First-principles data

crystal & system & method & remark & result \\
\hline
α-cristobalite SiO$_{2}$(101) slab terminated by single silanols at a coverage of 4.9 nm⁻² & inhibitor layer of (dimethylamino)trimethylsilane (bound by SiMe3(NMe2) + H* → SiC3H9* + C2H7N), cell footprint 1.63 nm² & ωB97M-V//r2SCAN+rVV10 & r2SCAN+rVV10 missed its lab check on layers' densities and losses & saturation coverage, until sites run out or further molecules gain over 0.5 eV less than the first 2.5 molecules per nm² \\
Hf(NH$_{3}$)Cl$_{2}$* → Hf(NH$_{2}$)Cl$_{2}$* + H* on Hf/N-terminated HfN(100) & - & optB88-vdW//rev-vdW-DF2 & this method puts whole depositions too far uphill; the program warned about an electronic state & ΔE$_{rxn}$ (species adsorbed separately) -1.03 eV \\